Computed values

wurtzite-derived zinc titanium nitride
functional: DFT-HSE06
κL along the highest-κL direction (HSE06, 300 K): 25.31 W/mK